Computed values

ordered Mg₀.₅Zn₀.₅O (space group No. 166), uniaxial strain ε = -0.8% along [11̄00] / PET-OMAD-S (machine-learned potential) / energy difference ΔE with respect to the unstrained lattice: 0.465 meV/atom / uniaxial stress (tension positive): -2.000 GPa
γ-AlTi (space group No. 123), uniaxial strain ε = +2% along [110] / PET-OMat-S (machine-learned potential) / energy difference ΔE with respect to the unstrained lattice: 2.267 meV/atom / uniaxial stress (tension positive): 2.156 GPa
fluorite-type SrCl₂, uniaxial strain ε = -3% along [111] / PBE / energy difference ΔE with respect to the unstrained lattice: 1.861 meV/atom / uniaxial stress (tension positive): -0.764 GPa
ordered AlP₀.₅As₀.₅ (space group No. 156), +3.6% biaxial strain parallel to (0001) / PET-MAD-S 1.6 (machine-learned potential) / energy difference ΔE with respect to the unstrained lattice: 29.21 meV/atom / mean in-plane stress σ_∥ (positive = tensile): 5.666 GPa